DFT results

DFT-PBEsol run on Al3GaO6 (R3), Cd substituting for Ga, 1 in 4 finished: lattice parameter along the a axis = 4.869 Å, cell parameter along the c axis = 13.20 Å, average distance from the dopant site to its 6 nearest neighbors = 2.181 Å, ΔV_atom/V_atom = 2.180 %
MACE-MPA-0 (machine-learned potential) run on (11-20)-oriented B2NP surface (R3m, #160), 10.2 Å slab finished: surface energy = 0.60 J m-2